Calculated properties

r2SCAN+rVV10 run on Pca2_1 ZrO2:(Gd,Ge) with 6.25% Gd and 3.12% Ge on the cation sublattice and 1.56% charge-compensating V_O on the O sublattice, zero stress, single Zr29Gd2GeO63 SQS cell, homogeneous polarization switching with polar and spacer layers interchanged (remark: 4f levels left out) finished: volume per cation at the transition state = 34.41 Å3, theoretical band gap (at the transition state) = 4.13 eV
r2SCAN+rVV10 run on monoclinic (P21/c) ZrO2 with Ti on 6.25% of the cation sites, clamped to the polar phase's (111) plane at 0% biaxial strain, in its own lowest orientation, one quasi-random Zr30Ti2O64 cell (remark: the monoclinic phase is strongly distorted) finished: crystal volume per cation-sublattice site = 35.28 Å3, half the trace of the in-plane stress tensor (tensile positive) = 2.7 GPa
r2SCAN+rVV10 run on rock-salt Al0.75Sc0.25N co-doped with 4.17 at.% Ca and 4.17 at.% Zr (cation basis), no applied stress, one SQS realization with cell contents Al32Sc12Zr2Ca2N48 finished: crystal volume per cation-sublattice site = 19.00 Å3
r2SCAN+rVV10 run on wurtzite Al0.75Sc0.25N alloyed with In at 2.08% of the cation sites, zero stress, single Al35Sc12InN48 SQS, homogeneous polarization switching via the nonpolar h-BN-like phase finished: volume per cation at the transition state = 21.55 Å3, saddle-point c/a ratio = 1.289, theoretical band gap (at the transition state) = 2.34 eV
r2SCAN+rVV10 run on Sc-doped antipolar o-HfO2 (Pbca), Sc on 6.25% of cation sites, 1.56% compensating and 1.56% uncompensated V_O as fractions of O sites, no applied stress, one SQS realization with cell contents Hf30Sc2O62 finished: crystal volume per cation-sublattice site = 32.83 Å3
r2SCAN+rVV10 run on tetragonal P42/nmc HfO2 with Al and Ta substituting 6.25% and 6.25% of the cations, respectively, polar-phase (001) in-plane lattice, ε∥ = 0%, this phase in its lowest-energy epitaxial orientation, single quasirandom Hf28Al2Ta2O64 supercell (remark: the tetragonal cell is distorted, and is tetragonal only on average) finished: crystal volume per cation-sublattice site = 33.06 Å3, half the trace of the in-plane stress tensor (tensile positive) = -1.6 GPa
r2SCAN+rVV10 run on t-ZrO2:Mg (P42/nmc) with 3.12% Mg on the cation sublattice and 1.56% charge-compensating V_O on the O sublattice, polar-phase (111) in-plane lattice, ε∥ = +3%, this phase in its lowest-energy epitaxial orientation, single quasirandom Zr31MgO63 supercell (remark: the tetragonal cell is distorted, and is tetragonal only on average) finished: crystal volume per cation-sublattice site = 34.48 Å3, half the trace of the in-plane stress tensor (tensile positive) = 4.0 GPa
r2SCAN+rVV10 run on ZrO2 (Pca2₁) doped with Ti at 3.12% of the cation sublattice, no applied stress, one SQS realization with cell contents Zr31TiO64 finished: crystal volume per cation-sublattice site = 33.75 Å3, avg. polar displacement of anions vs. ideal fluorite lattice sites = 0.285 angstrom
r2SCAN+rVV10 run on polar orthorhombic (Pca21) ZrO2 with Mg on 9.38% of the cation sites and compensating vacancies on 4.69% of the O sites, no applied stress, one SQS realization with cell contents Zr29Mg3O61 (remark: a more distorted form of the stress-free polar phase is lower) finished: crystal volume per cation-sublattice site = 33.63 Å3, avg. polar displacement of anions vs. ideal fluorite lattice sites = 0.222 angstrom
r2SCAN+rVV10 run on wurtzite Al0.67Sc0.33N alloyed with Y at 8.33% of the cation sites, (0001) film, 0% biaxial strain, one Al28Sc16Y4N48 SQS, lowest-barrier unconstrained switching path found, 48 f.u. finished: volume per cation at the transition state = 24.12 Å3, saddle-point c/a ratio = 1.513, theoretical band gap (at the transition state) = 2.85 eV
r2SCAN+rVV10 run on HfO2 (Pbcn, SG 60), in-plane cell vectors of the polar phase's (001) plane scaled by 0% biaxial strain, own orientation of lowest energy finished: crystal volume per cation-sublattice site = 36.86 Å3, half the trace of the in-plane stress tensor (tensile positive) = 4.9 GPa
r2SCAN+rVV10 run on Pca2_1 ZrO2:(La,Y) with 3.12% La and 3.12% Y on the cation sublattice and 1.56% charge-compensating V_O on the O sublattice, zero stress, one Zr30LaYO63 SQS supercell, coherent switching, oxygen moving across the cation planes, Pbcm pathway finished: volume per cation at the transition state = 33.59 Å3, theoretical band gap (at the transition state) = 3.80 eV
r2SCAN+rVV10 run on polar orthorhombic (Pca21) HfO2 with Sm on 12.5% of the cation sites and compensating vacancies on 3.12% of the O sites, zero stress, single Hf28Sm4O62 SQS cell, homogeneous polarization switching with polar and spacer layers interchanged (remark: 4f levels left out) finished: volume per cation at the transition state = 34.31 Å3, theoretical band gap (at the transition state) = 4.25 eV
r2SCAN+rVV10 run on layered hexagonal (held flat) AlN with Zn on 12.5% of the cation sites and Si on 12.5% of the cation sites, stress-free, one quasi-random Al36Zn6Si6N48 cell finished: crystal volume per cation-sublattice site = 19.55 Å3, axial ratio c/a = 1.273
r2SCAN+rVV10 run on AlN in the flat-layer P6_3/mmc-type hexagonal structure (planarity imposed), 20.8% of cation sites occupied by Sc, no applied stress, one SQS realization with cell contents Al38Sc10N48 finished: crystal volume per cation-sublattice site = 20.90 Å3, axial ratio c/a = 1.255
r2SCAN+rVV10 run on polar orthorhombic (Pca21) Hf0.5Zr0.5O2 with Ga on 6.25% of the cation sites and compensating vacancies on 1.56% of the O sites, (111) film, +2% biaxial strain, one Hf15Zr15Ga2O63 SQS, lowest-barrier unconstrained switching path found, 32 f.u. finished: volume per cation at the transition state = 34.06 Å3, theoretical band gap (at the transition state) = 4.07 eV